Calculated properties

| Formula | Space group | System | Theory | Result |
|---|---|---|---|---|
| intermetallic BaSr$_4$ | R-3m, No. 166 | neutral interstitial strontium, 35-atom simulation cell, Sr-rich chemical potentials | DFT-PBEsol | formation energy 1.74 eV |
| In$_2$GaP$_2$Sb (11-20) surface | P3m1, No. 156 | t$_{film}$ = 6.4 Å | WC | valence band maximum below the vacuum level 5.06 eV |